{"formula": "hexagonal diamond elemental silicon", "case": "(0001)-plane biaxial strain: -1.5%", "xc": "DFT-PBEsol", "ΔE vs. the undeformed cell [meV per atom]": 6.607, "mean biaxial stress (tension positive) [GPa]": -3.538}
{"formula": "Fe3Co2Ni", "sg": "Cmmm", "case": "+0.75% biaxial strain in the (010) plane", "xc": "MACE-MPA-0 (machine-learned potential)", "ΔE vs. the undeformed cell [meV per atom]": 1.502, "mean biaxial stress (tension positive) [GPa]": 2.716}
{"formula": "half-Heusler titanium cobalt antimonide", "sg": "F-43m", "case": "under uniaxial strain of +2.4% in the [110] direction", "xc": "optB88-vdW", "ΔE vs. the undeformed cell [meV per atom]": 5.182, "longitudinal stress in uniaxial tension (+) or compression (−) [GPa]": 4.149}
{"formula": "tetragonal BaSrTi2O6 (BST 50/50)", "sg": "P4/mmm", "case": "under uniaxial strain of -0.5% in the [001] direction", "xc": "DFT-PBEsol", "ΔE vs. the undeformed cell [meV per atom]": 0.284, "longitudinal stress in uniaxial tension (+) or compression (−) [GPa]": -1.413}